Relaxed structures from a DFT study of the reaction SiH3CH3* → SiH2CH3* + H* on Si-terminated PtSi(011) (axes b < a < c) precovered with 5.1 F per nm²

They can include metastable forms and reference structures, such as a clean host or a free molecule. Learned potentials proposed many of the starting structures, and made any amorphous part.

A slab (F8Pt48Si48), relaxed in rev-vdW-DF2 with the first 48 atoms held:
104
Lattice="13.2958 0 0 -5.9615 11.8844 0 0 0 27.5" pbc="T T F"
Si 6.135 1.099 6
Si 12.101 1.52 6
Si 1.321 4.07 6
Si 7.286 4.491 6
Si -3.494 7.041 6
Si 2.472 7.462 6
Si 4.988 10.012 6
Si -2.342 10.433 6
Pt 3.877 0.831 6.859
Pt 8.06 2.352 6.859
Pt -0.938 3.802 6.859
Pt 3.245 5.323 6.859
Pt 7.544 6.773 6.859
Pt -1.569 8.294 6.859
Pt 2.729 9.744 6.859
Pt 6.912 11.265 6.859
Pt 10.164 0.376 7.21
Pt 1.167 1.826 7.21
Pt 5.35 3.347 7.21
Pt 9.648 4.797 7.21
Pt 0.535 6.318 7.21
Pt 4.834 7.768 7.21
Pt -4.279 9.289 7.21
Pt 0.019 10.739 7.21
Si 7.906 0.108 8.069
Si 10.422 2.658 8.069
Si 3.091 3.079 8.069
Si 5.607 5.629 8.069
Si -1.723 6.051 8.069
Si 0.793 8.601 8.069
Si 6.758 9.022 8.069
Si -4.021 11.572 8.069
Si 4.608 0.151 9.099
Si 7.124 2.701 9.099
Si -0.206 3.122 9.099
Si 2.31 5.672 9.099
Si 8.275 6.093 9.099
Si -2.505 8.643 9.099
Si 3.461 9.065 9.099
Si 5.977 11.615 9.099
Pt 0.567 0.984 9.958
Pt 4.866 2.433 9.958
Pt 9.049 3.955 9.958
Pt 0.051 5.405 9.958
Pt 4.234 6.926 9.958
Pt 8.533 8.376 9.958
Pt -0.58 9.897 9.958
Pt 3.719 11.347 9.958
Pt 6.939 0.468 10.271
Pt 11.176 1.955 10.269
Pt 2.124 3.439 10.27
Pt 6.362 4.925 10.27
Pt -2.691 6.41 10.27
Pt 1.548 7.896 10.27
Pt 5.791 9.381 10.27
Pt -3.267 10.868 10.27
Si 2.851 1.295 11.079
Si 8.935 1.643 11.079
Si -1.962 4.266 11.079
Si 4.12 4.615 11.078
Si 6.519 7.237 11.078
Si -0.694 7.586 11.078
Si 1.704 10.208 11.078
Si 7.787 10.557 11.079
Si -0.455 1.204 12.29
Si 5.522 1.617 12.289
Si 8.026 4.175 12.29
Si 0.707 4.589 12.29
Si 3.212 7.146 12.291
Si 9.188 7.56 12.29
Si -1.603 10.117 12.29
Si 4.374 10.531 12.29
Pt 10.495 0.955 13.071
Pt 1.536 2.381 13.071
Pt 5.681 3.925 13.072
Pt 10.017 5.352 13.071
Pt 0.866 6.897 13.071
Pt 5.203 8.323 13.072
Pt -3.948 9.868 13.071
Pt 0.388 11.294 13.072
Pt 3.568 0.415 13.168
Pt 7.826 1.889 13.168
Pt -1.247 3.386 13.168
Pt 3.012 4.86 13.168
Pt 7.235 6.357 13.168
Pt -1.802 7.832 13.168
Pt 2.421 9.328 13.168
Pt 6.679 10.802 13.168
Si 1.301 0.142 14.105
Si 3.785 2.712 14.105
Si 9.781 3.113 14.105
Si -1.03 5.683 14.105
Si 4.968 6.084 14.106
Si 7.452 8.654 14.105
Si 0.153 9.055 14.106
Si 2.637 11.625 14.106
F 1.044 0.275 15.682
F 4.019 2.542 15.682
F 9.526 3.248 15.681
F -0.795 5.513 15.681
F 4.709 6.218 15.682
F 7.686 8.484 15.682
F -0.102 9.187 15.682
F 2.874 11.454 15.681
